the decomposition of chemisorbed or physisorbed HN(CH$_3$)$_2$ to surface-bound CH$_3$NHCH$_2$ and H on Al/Co-terminated CoAl(110) was studied in rev-vdW-DF2, where its d(C–H) at the transition state for the bond being cleaved equals 1.51 Å, its imaginary frequency of the transition state (magnitude, rigid slab) equals 847 cm^-1, its net adsorbate charge at the transition state from Bader analysis equals -0.18 e and its ZPE(TS) − ZPE(reactant state) equals -0.16 eV. Within rev-vdW-DF2, the reaction Mo(C6H6)2* → Mo(cyclo[CCHCHCHCHCH])(C6H6)* + H* on Mo(110) precovered with 11.4 H per nm² (1.75 nm² cell) (remark: the barrier may be too high, as the path starts above the reactants' lowest state) is found to have a d(C–H) at the transition state for the bond being cleaved of 1.46 Å, an imaginary frequency of the transition state (magnitude, rigid slab) of 1031 cm^-1, a net adsorbate charge at the transition state from Bader analysis of -0.43 e and a ZPE(TS) − ZPE(reactant state) of -0.09 eV. the decomposition of chemisorbed or physisorbed CH$_2$ to surface-bound CH and H on Ni/Si-terminated NiSi(111) was studied in rev-vdW-DF2, where its d(C–H) at the transition state for the bond being cleaved equals 1.76 Å, its imaginary frequency of the transition state (magnitude, rigid slab) equals 1082 cm^-1, its net adsorbate charge at the transition state from Bader analysis equals -1.79 e and its ZPE(TS) − ZPE(reactant state) equals -0.18 eV. Within rev-vdW-DF2, CH$_3$CH$_2$CH$_2$CH$_2$* dissociation to CH$_3$CH$_2$CH$_2$CH* + H* at the (111) surface of iridium is found to have a d(C–H) at the transition state for the bond being cleaved of 1.49 Å, an imaginary frequency of the transition state (magnitude, rigid slab) of 671 cm^-1, a net adsorbate charge at the transition state from Bader analysis of -0.05 e and a ZPE(TS) − ZPE(reactant state) of -0.11 eV. the reaction Rh(acac)(CO)2* → Rh(CH3C(O)CHC(CH2)O)(CO)2* + H* on Rh(211) (acac: acetylacetonate) was studied in rev-vdW-DF2, where its d(C–H) at the transition state for the bond being cleaved equals 1.47 Å, its imaginary frequency of the transition state (magnitude, rigid slab) equals 871 cm^-1, its net adsorbate charge at the transition state from Bader analysis equals -0.74 e and its ZPE(TS) − ZPE(reactant state) equals -0.15 eV. scission of CH$_2$* into CH* and H* on the (011) face of PtSi terminated by Si (axes b < a < c) was studied in rev-vdW-DF2, where its d(C–H) at the transition state for the bond being cleaved equals 1.88 Å, its imaginary frequency of the transition state (magnitude, rigid slab) equals 938 cm^-1, its net adsorbate charge at the transition state from Bader analysis equals -1.37 e and its ZPE(TS) − ZPE(reactant state) equals -0.17 eV. loss of one H atom from adsorbed CH$_2$NH to the surface, forming CHNH* and H*, on Al-terminated RuAl(100) was studied in rev-vdW-DF2, where its d(C–H) at the transition state for the bond being cleaved equals 1.66 Å, its imaginary frequency of the transition state (magnitude, rigid slab) equals 679 cm^-1, its net adsorbate charge at the transition state from Bader analysis equals -1.61 e and its ZPE(TS) − ZPE(reactant state) equals -0.14 eV. Within rev-vdW-DF2, the reaction CH3CC* → CH2CC* + H* on Ru/Si-terminated CsCl-type RuSi(110) is found to have a d(C–H) at the transition state for the bond being cleaved of 1.63 Å, an imaginary frequency of the transition state (magnitude, rigid slab) of 1083 cm^-1, a net adsorbate charge at the transition state from Bader analysis of -1.14 e and a ZPE(TS) − ZPE(reactant state) of -0.18 eV. Within rev-vdW-DF2, the reaction C2H5* → C2H4* + H* on Si-terminated MnP-type RhSi(011) (axes b < a < c) is found to have a d(C–H) at the transition state for the bond being cleaved of 1.72 Å, an imaginary frequency of the transition state (magnitude, rigid slab) of 601 cm^-1, a net adsorbate charge at the transition state from Bader analysis of -0.61 e and a ZPE(TS) − ZPE(reactant state) of -0.17 eV. Within rev-vdW-DF2, CH$_2$N(CH)CHC(ads) → CH$_2$N(C)CHC(ads) + H(ads) on Ni-terminated δ-Ni$_2$Si(100) (axes b < a < c) is found to have a d(C–H) at the transition state for the bond being cleaved of 1.75 Å, an imaginary frequency of the transition state (magnitude, rigid slab) of 583 cm^-1, a net adsorbate charge at the transition state from Bader analysis of -2.08 e and a ZPE(TS) − ZPE(reactant state) of -0.12 eV. Within rev-vdW-DF2, the reaction Ti(N(CH3)2)4* → Ti(CH3NCH2)(N(CH3)2)3* + H* on Si-terminated C54-TiSi2(111) (remark: the barrier may be too low, as DFT didn't follow the whole path) is found to have a d(C–H) at the transition state for the bond being cleaved of 1.80 Å, an imaginary frequency of the transition state (magnitude, rigid slab) of 496 cm^-1, a net adsorbate charge at the transition state from Bader analysis of -0.90 e and a ZPE(TS) − ZPE(reactant state) of -0.16 eV. the surface reaction cyclo[CH$_2$CH$_2$CH$_2$CH$_2$CH$_2$](ads) → cyclo[CH$_2$CH$_2$CH$_2$CH$_2$CH](ads) + H(ads) on Cu(111) was studied in rev-vdW-DF2, where its d(C–H) at the transition state for the bond being cleaved equals 1.88 Å, its imaginary frequency of the transition state (magnitude, rigid slab) equals 645 cm^-1, its net adsorbate charge at the transition state from Bader analysis equals -0.17 e and its ZPE(TS) − ZPE(reactant state) equals -0.17 eV. the elementary step CH$_3$N(C)CH$_2$* + O* → CH$_3$N(C)CH* + OH* on W(110) was studied in rev-vdW-DF2, where its d(C–H) at the transition state for the bond being cleaved equals 1.55 Å, its H-O bond length in the transition state (forming bond) equals 1.21 Å, its imaginary frequency of the transition state (magnitude, rigid slab) equals 1359 cm^-1, its net adsorbate charge at the transition state from Bader analysis equals -2.09 e and its ZPE(TS) − ZPE(reactant state) equals -0.14 eV. Within rev-vdW-DF2, CH$_2$C(C)CH$_2$* dissociation to CH$_2$C(C)CH* + H* at the (10$\bar{1}$1) surface of ruthenium is found to have a d(C–H) at the transition state for the bond being cleaved of 1.63 Å, an imaginary frequency of the transition state (magnitude, rigid slab) of 877 cm^-1, a net adsorbate charge at the transition state from Bader analysis of -0.94 e and a ZPE(TS) − ZPE(reactant state) of -0.15 eV. Within rev-vdW-DF2, loss of one H atom from adsorbed CHNH to the surface, forming CNH* and H*, on Si-terminated WSi$_2$(112) in the tetragonal phase (remark: the surface itself rearranges; the barrier may be too low, as DFT didn't follow the whole path) is found to have a d(C–H) at the transition state for the bond being cleaved of 1.66 Å, an imaginary frequency of the transition state (magnitude, rigid slab) of 750 cm^-1, a net adsorbate charge at the transition state from Bader analysis of -1.83 e and a ZPE(TS) − ZPE(reactant state) of -0.16 eV. scission of CH$_2$CH* into C$_2$H$_2$* and H* on the (011) face of IrSi terminated by Si (axes b < a < c) was studied in rev-vdW-DF2, where its d(C–H) at the transition state for the bond being cleaved equals 1.60 Å, its imaginary frequency of the transition state (magnitude, rigid slab) equals 674 cm^-1, its net adsorbate charge at the transition state from Bader analysis equals -1.37 e and its ZPE(TS) − ZPE(reactant state) equals -0.14 eV.